monoclinic HfO$_2$, C substitutional on O, charge +1, spin 1/2, on the O site with 3 Hf at a mean 2.08 Å, about C1 symmetry, nucleus: Hf with 6 O at 2.07 to 2.25 Å and 1 C at 2.20 Å, 2.2 Å from the atom with the most spin
functional: PBEsol on HSE06 geometries
remark: the isotropic part lacks core polarization
¹⁷⁷Hf isotropic hyperfine parameter a$_{iso}$: -11.9 MHz
dipolar ¹⁷⁷Hf hyperfine coupling constant T (A∥ = a$_{iso}$ + 2T): 1.78 MHz